Calculated properties

1. Ni13Au3 in Amm2, Li substituting for Au (next to 2 Au and 10 Ni), 1 in 6: r²SCAN (remark: doubtful: it includes the strain energy of another functional's geometry) substitution energy -0.78 eV
2. Si4CGe3 in Pmm2, orthorhombic, boron on the carbon site, 1 in 4: HSE (remark: doubtful: it includes the strain energy of another functional's geometry) substitution energy -0.55 eV
3. InFe2Zr2 in P4/mbm, tetragonal, tantalum on the zirconium site, 1 in 12: GGA-PBEsol substitution energy 0.70 eV
4. Ti4C2GeSn in P-6m2, hexagonal, magnesium on the tin site, 1 in 4: GGA-PBEsol (remark: doubtful) substitution energy 0.54 eV
5. Ca2RaSb2 in P-3m1, trigonal, tin on the antimony site, 1 in 12: HSE (remark: doubtful: it includes the strain energy of another functional's geometry) substitution energy 2.16 eV
6. SbSI (antimony sulphoiodide) in C2/m, monoclinic, tellurium on the iodine site, 1 in 12: r2SCAN+D3(BJ) substitution energy 1.68 eV
7. AgRh4Sr2Sb3 in P-4m2, tetragonal, gold on the rhodium site (site 1 of 3), 1 in 16: r2SCAN+SOC (remark: doubtful: it includes the strain energy of another functional's geometry) substitution energy 0.91 eV
8. ZrW2O8 (zirconium tungstate) in Pmn21, orthorhombic, chlorine on the oxygen site (site 4 of 6), 1 in 32: HSE substitution energy 1.86 eV
9. GaIn5P4Sb2 in Pm, monoclinic, lead on the indium site (site 1 of 5), 1 in 10: PET-OMat-S (machine-learned potential) substitution energy 1.10 eV
10. SnSi4 in C2/c, monoclinic, arsenic on the silicon site (site 2 of 4), 1 in 24: optB88-vdW (remark: doubtful: it includes the strain energy of another functional's geometry) substitution energy 0.23 eV
11. pilsenite (Bi4Te3) in R-3m, Ge substituting for Bi (6-fold site), 1 in 16: PET-OMat-S (machine-learned potential) substitution energy 0.16 eV
12. Ga4ZnAu3La2 in P-4m2, tetragonal, indium on the gallium site (site 1 of 3), 1 in 16: HSE substitution energy 0.30 eV